DFT results

Ba3Sc4O9 (space group #166), (02-27) surface by r2SCAN -> surface energy γ 1.1 J m-2
Sc5As2S (space group #62) by r2SCAN -> G 53 GPa, elastic modulus 134 GPa
Ca2Mn2As2O (space group C2/m) by r2SCAN -> minimum swap energy ΔE_swap over pairs of unlike atoms 2.24 eV
Sr2La2O5 (space group R-3m) by r2SCAN -> net magnetization 0.0 μ_B/atom